Ca2(O2)F2 [C2/m] by r²SCAN+rVV10 -> modulus of rigidity (G) 46 GPa, Young's modulus 118 GPa
2D heterostructure MoTeSe/PtTeS by r²SCAN+rVV10 with HSE06 band edges -> conduction band lineup (top layer measured from the bottom layer) 0.927 eV
orthorhombic Cs2Se3(010)/cubic magnesium sulfide (100) interface by r²SCAN+rVV10 with HSE06 band edges -> valence band lineup (film measured from the substrate) 0.538 eV, conduction band lineup (film measured from the substrate) -1.66 eV
aluminum arsenide–AlAs0.625P0.375 heterointerface, coherently strained to (001)-oriented GaAs by HSE06 + SOC -> conduction band lineup (second layer measured from the first layer) -0.166 eV, valence band lineup (first layer measured from the second layer) 0.129 eV, calculated Eg(first layer) 1.97 eV, calculated Eg(second layer) 1.93 eV
hexagonal molybdenum disulfide (0001)/tetragonal Ba4Sb2O(001) interface by r²SCAN+rVV10 with HSE06 band edges -> valence band lineup (film measured from the substrate) -1.29 eV, conduction band lineup (film measured from the substrate) -0.798 eV
indium arsenide (110) with a titanium monosilicide overlayer by r²SCAN with HSE06 band edges (remark: this method failed a lab check: a barrier's change between two contacts on one III–V crystal; this method failed a lab check: a barrier's change between two nitrides or other such compounds on Si or Ge) -> n-SBH -0.381 eV, p-SBH 0.630 eV
tetragonal potassium azide (001)/monoclinic gallium oxide (100) by r²SCAN+rVV10 -> work of separation (WoS) 0.355 J/m^2, minimum distance across the interface d_min 2.20 Å, potential step due to the interface dipole -0.363 eV
cubic ZrRu(110)/orthorhombic lanthanum lutetium oxide (100) by r²SCAN+rVV10 -> minimum distance across the interface d_min 2.02 Å, potential step due to the interface dipole 1.23 eV